Simulation summary

DFT-PBEsol gives GeTi2C2Sn (I-4m2, #119) (using the GeSi2C2Sn cell parameters) a density of states within about 0.2 eV of the Fermi energy of 0.404 states/eV per atom.